r2SCAN gives hexagonal Cu2SrSi (space group P63/mmc, No. 194) (remark: metallic, and in good metals electrons carry most of the heat) a κ_e (Wiedemann–Franz, 300 K) of 48 W/m·K, a bulk-to-shear modulus ratio of 1.95, a speed of sound (longitudinal) of 4.80 km/s, a transverse acoustic velocity of 2.65 km/s, an average speed of sound of 2.95 km/s, a Debye temperature of 327 K and a minimal lattice thermal conductivity (k_min) of 0.78 W/m·K.

r2SCAN gives orthorhombic Pd14NiTe (space group Amm2, No. 38) a DOS at E_F of 1.20 per eV per atom.

r2SCAN gives hexagonal Ti3AlN2 (space group P63/mmc, No. 194) a Re ε_r at 633 nm wavelength of -2.1 and an imaginary dielectric function ε_2(633 nm) of 23.

r2SCAN predicts that monoclinic Ag5TmBa2S6 (space group C2/m, No. 12) has a CBM effective mass of 0.54 m_e.